First-principles data

PBEsol run on In2Au2Sn (P21/m) finished: bulk modulus = 75 GPa
r2SCAN run on Hf2AlSi2 (Immm) finished: volume = 16.6 Å³/atom
PET-OMat-S (machine-learned potential) run on NiAgCu6 (Pm), neutral Ag vacancy, 32-atom cell, from the pure elements finished: formation energy = 0.53 eV
MS-B86bl run on Rh₂PtIn (I4/mmm), (100) slab, 8.0 Å film (remark: doubtful: it includes the strain energy of another functional's geometry) finished: surface energy = 1.72 J/m2
PBEsol run on GaVO₄ (C2/m), (001) slab, 6.2 Å film finished: surface energy = 0.38 J/m2
LDA run on Mg₃RhPt₂ (P3̄m1), Cd substituting for Mg (next to 4 Pt and 4 Rh), 1 in 24 (remark: doubtful: it includes the strain energy of another functional's geometry) finished: substitution energy = 1.03 eV
WC run on Sc₂SiGeO₇ (Imma) (remark: doubtful: it includes the strain energy of another functional's geometry) finished: energy of mixing from Sc2Si2O7 and Sc2Ge2O7 in the Fd-3m structure = 2.519 meV/atom
HSE06 run on Ba₂OFAt (C2/m), K substituting for Ba (5-fold site), 1 in 12 finished: computed widest gap near the Fermi level = 2.740 eV, computed gap between filled and empty levels = 0.914 eV, net spin moment of the cell = 1 μB, largest spin moment on one atom = 0.601 μB
LDA run on Ge2Si10H3, sheet, with F for the outermost H finished: ionization energy = 7.00 eV
PET-OMat-S (machine-learned potential) run on SrAu₂ZnGa (F222) finished: volume = 22.3 Å³/atom
r2SCAN run on rutile RuO₂, (110) slab, 9.5 Å film finished: mean distance to the nearest neighbour = 1.915 Å, distance between the film's outermost nuclei = 8.664 Å, shortest distance between two atoms = 1.861 Å
rev-vdW-DF2 run on LaHCl₂ (R3m), 2D form, 1 layer finished: ionization energy = 7.69 eV